Simulation summary

Formula, Symmetry, Functional, Electronic density of states at the Fermi level N(E_F) [per eV per atom]
Zr4C3As, P63/mmc, r²SCAN, 0.23
Pd5AgP, P4/mmm, r²SCAN, 0.38
HfCu2Zn2, Pmmn, r²SCAN, 0.40
GdEr4Al15, R-3m, r²SCAN, 0.27
AgSn₃Te₄, P2/c, r2SCAN+rVV10, 0.43
MoP2, Cmc21, r²SCAN, 0.17
V₅Ni₇, C2/m, r²SCAN, 0.79
FePdPtAg, P4mm, r²SCAN, 0.46
NiIrPt, P4mm, r²SCAN, 0.75
Ta₂Ni₉Zn, P4/mmm, r²SCAN, 0.10
Y₅PdIn₂, Pbam, r²SCAN, 0.72
La₆As₃P₂S, C2/m, r2SCAN+rVV10, 0.20